Simulation summary

Rb5Cl4I (C2/m), (100) surface, 13.6 Å film by HSE12s -> calculated smallest valence-to-conduction band gap at the same k-point 4.051 eV
monoclinic In3Bi3Te5Se (Cm) by hybrid DFT (HSE06) -> calculated bandgap 0.53 eV
orthorhombic ordered Sc0.625In0.375N (Fmm2), neutral nitrogen self-interstitial (N_i), 48-atom cell by hybrid DFT (HSE06) -> calculated largest energy gap near the Fermi level 1.568 eV, calculated HOMO-LUMO energy gap ΔE_HL 1.568 eV, cell spin magnetic moment 1 μ_B, maximum site-projected spin moment 0.215 μ_B
tetragonal GeS2 (P42/nmc), manganese-on-germanium substitution (Mn_Ge), 1 in 8 by r²SCAN+D3(BJ) -> reflectivity at 589 nm 20.10 %, index of refraction at 589 nm 2.612, index of refraction at 193 nm 2.026
trigonal MgBeZnTe3 (P3m1), (11-20)-oriented surface, 8.5 Å film by DFT (r2SCAN) -> ionization energy 5.71 eV
Ta2MoS5Se, two-dimensional crystal by GAM -> DOS near E_F (about ±0.4 eV) 0.587 states/eV per atom
tetragonal CaSc2In3 (P4/mmm), (101)-oriented surface, 13.6 Å film by DFT (PBEsol) -> DOS near E_F (about ±0.2 eV) 0.785 states/eV per atom
Au5Al (P-62m), neutral Al vacancy, 36-atom cell by hybrid DFT (HSE06) -> DOS near E_F (about ±0.4 eV) 0.261 states/eV per atom
trigonal CsPbTlCl6 (P312), (11-20)-oriented surface, 10.8 Å film by DFT (r2SCAN) -> surface energy per unit area 0.12 J/m2
tetragonal TiNb (P4/nmm) by OFR2 -> DOS near E_F (about ±0.2 eV) 1.660 states/eV per atom, ⟨v_F⟩ 3.257 10⁵ m/s
orthorhombic Rb2NiAs2 (Cmcm), neutral vacant rubidium site (Va_Rb) (16-fold site), 30-atom cell, from the pure elements by DFT (PBEsol) -> formation energy E_f 1.01 eV
orthorhombic Ca2SnS3O (Pmc21) by DFT (LDA) -> m_e* 0.28 m0
monoclinic Mg2Cd3S2Se3 (Cm), (010)-oriented surface, 4.2 Å film by DFT (r2SCAN) -> ionization energy 6.39 eV
hexagonal MoNi5 (P-62m) by hybrid DFT (HSE06) -> DOS near E_F (about ±0.4 eV) 0.634 states/eV per atom
tetragonal Rh2AgGa2 (P4/mbm) by DFT (PBEsol) -> calculated bandgap 0.00 eV
orthorhombic Sc2Co3RhSn2 (Fmmm) by DFT (PBEsol) -> incompressibility 152 GPa